formula  case  functional  remark  result
H/Si(111) at a coverage of one H on each first-layer Si  reaction Si-H* + GaMe3 → Si-GaMe2* + CH4 (ligand exchange on a hydrogen-ended surface), 1.15 nm² cell  transition-state theory on r2SCAN+rVV10  not checked against measurements  log10 of the gas-surface reaction rate per available site (s⁻¹) at a reactant partial pressure of 1 Torr and 100 °C -10.4; log10 of the gas-surface reaction rate per available site (s⁻¹) at a reactant partial pressure of 1 Torr and 200 °C -8.1; log10 of the gas-surface reaction rate per available site (s⁻¹) at a reactant partial pressure of 1 Torr and 300 °C -6.7; log10 of the gas-surface reaction rate per available site (s⁻¹) at a reactant partial pressure of 1 Torr and 400 °C -5.6; log10 k for the surface reaction of the adsorbed reactant (k in s⁻¹, 100 °C) -3.3; log10 k for the surface reaction of the adsorbed reactant (k in s⁻¹, 200 °C) -0.1
α-cristobalite SiO2(101) with 4.9 F per nm²  etch step (*O)3SiF + Cl(g) → (*O)2SiClF + *O• (Cl• breaking the Si-O back bond, from the Si side), 1.63 nm² cell  transition-state theory on HSE06-D3(BJ)//r2SCAN+rVV10  this method missed its lab check on barriers; a lower path may exist; semilocal DFT tends to lower or remove radicals' barriers; without the halogen atom's spin-orbit coupling  log10 of the forward rate per vacant site (s⁻¹) from the gas at a reactant partial pressure of 1 Torr and 25 °C -19.5; log10 of the forward rate per vacant site (s⁻¹) from the gas at a reactant partial pressure of 1 Torr and 250 °C -9.2; log10 of the forward rate per vacant site (s⁻¹) from the gas at a reactant partial pressure of 1 Torr and 600 °C -3.7
2×1-reconstructed Si₀.₅Ge₀.₅(100) surface, one H per dimer atom  etch step (*Ge)2(*SiH)GeH + HF(g) → (*Ge)(*SiH)GeHF + *GeH (HF breaking the Ge-Ge back bond), 1.22 nm² cell  transition-state theory on ωB97M-V//r2SCAN+rVV10  r2SCAN+rVV10 missed its lab check on barriers; one random arrangement of the alloy  base-10 logarithm of the forward rate per unoccupied site in s⁻¹, from the gas at 1 Torr, 25 °C -24.8; base-10 logarithm of the forward rate per unoccupied site in s⁻¹, from the gas at 1 Torr, 250 °C -12.8; base-10 logarithm of the forward rate per unoccupied site in s⁻¹, from the gas at 1 Torr, 600 °C -6.3; log10 k (k in s⁻¹) at 25 °C, starting from the adsorbed state -18.9; log10 k (k in s⁻¹) at 250 °C, starting from the adsorbed state -5.7